Calculated properties

With PET-OMat-S (machine-learned potential), we obtain for orthorhombic ordered RhCd₀.₅Hg₁.₅ in Cmmm, no. 65 (-3% [010] uniaxial strain) a strain-induced change in total energy of 3.334 meV per atom and a longitudinal stress in uniaxial tension (+) or compression (−) of -1.863 GPa. Calculations on AgZnPO4 in I-4 (-0.8% biaxial strain in the (001) plane) with r2SCAN+D3(BJ) yield a strain-induced change in total energy of 0.272 meV per atom and a ⟨σ∥⟩ (tension positive) of -0.380 GPa.